Simulation summary

Compound & Symmetry & System & Method & Remark & Result \\
\hline
KLaSiS$_{4}$ & P2$_{1}$, monoclinic & Sr$_{\mathrm{K}}$ defect, substituted fraction x = 1/4 & DFT-PBEsol & - & substitution energy E$_{sub}$ -0.10 eV \\
CaTlI3 & - & Hg substituting for Tl in a sheet, 1 in 6 & DFT-r2SCAN & doubtful & electron affinity χ 4.91 eV \\